TiMoCN (No. 156) ([1-100] axis strained by +1%, remaining dimensions unchanged) was studied in CHGNet 0.3.0 (machine-learned potential), where its energy relative to the unstrained structure equals 0.232 meV/atom and its longitudinal stress in uniaxial tension (+) or compression (−) equals 2.483 GPa. Within PBEsol, TiSi2O6 (No. 21) (in the Si2GeO6 lattice) is found to have a m_h* (harmonic average over directions) of 2.002 m₀. Within vdW-DF-C09, an atomically thin sheet of NbPtS4 (strained +4.8% along both in-plane axes) (remark: doubtful: the average over energy may be far from the value at the Fermi level itself, and can even change the other way) is found to have a D(E) averaged from about 0.2 eV below to about 0.2 eV above E_F of 0.565 states/eV per atom. PdAu7 (No. 65) was studied in PET-OMAD-S (machine-learned potential), where its formation energy equals -0.04 eV/atom. Within r2SCAN, Hf2Ta3C5 (No. 166) is found to have a lattice parameter a of 3.199 Å, a c-axis length of 39.27 Å, a density of 13.74 g/cm³ and a mean distance to the closest neighbouring atom of 2.253 Å. Within PET-MAD-S 1.6 (machine-learned potential), ZnHgTe2 (P3m1) (on the lattice of CdHgTe2) is found to have an elastic constant C44 of 14.55 GPa, a Poisson's ratio from the Hill-averaged bulk and shear moduli of 0.221, a polycrystalline longitudinal sound velocity of 2.770 km s⁻¹, a S-wave velocity of the polycrystalline material of 1.657 km s⁻¹ and a Debye characteristic temperature from elastic data of 166.2 K. Ge6Sn2Se7Te (No. 6) ((001) plane strained biaxially by +3%, remaining dimensions unchanged) was studied in PBEsol, where its energy relative to the unstrained structure equals 14.80 meV/atom and its average in-plane normal stress (+ tensile, − compressive) equals 2.941 GPa. Within PBE, TiSiO4 (No. 216) is found to have a shear modulus (VRH average) of 25.70 GPa, a Hill Young's modulus E_H of 71.59 GPa, an elastic constant C11 of 133.7 GPa, an elastic constant C12 of 99.81 GPa and an elastic constant C44 of 33.96 GPa. Within GFN1-xTB (tight binding), Si5GeN8 (No. 6) is found to have a m_h* (harmonic average over directions) of 1.679 m₀. Al2TaNbN4O2 (No. 1) (-2.4% [100] uniaxial strain) was studied in PBE (remark: doubtful), where its m_h* (harmonic average over directions) equals 2.322 m₀. Within PBE, WPtSe4 (P2/m) is found to have a D(E) averaged from about 0.2 eV below to about 0.2 eV above E_F of 0.510 states/eV per atom. Zn2PBr (No. 187) was studied in LDA (remark: without LO-TO splitting), where its highest optical phonon frequency at Γ equals 203 cm⁻¹. TiVO4 (No. 119) (-1% [001] uniaxial strain) was studied in PBE, where its mean atomic volume equals 11.3 Å3/atom. Within optB88-vdW, Al4TeSeS2 (No. 156) (remark: doubtful: it includes the strain energy of another functional's geometry) is found to have a formation energy of -0.83 eV/atom. Within LDA, AgInS2 (No. 156) is found to have a D(E) averaged from about 0.2 eV below to about 0.2 eV above E_F of 0.169 states/eV per atom and a total energy with respect to the I-42d structure of 98.43 meV/atom. A sheet of Ba3SnO4 was studied in HSE06@PBE, where its theoretical energy gap equals 1.19 eV.